formula  space group  method  remark  energy of mixing from PbRuO3 and PbTiO3 in the P21/m structure [meV/atom]
Pb2TiRuO6  Pm, no. 6  PBEsol  doubtful: it includes the strain energy of another functional's geometry  31.66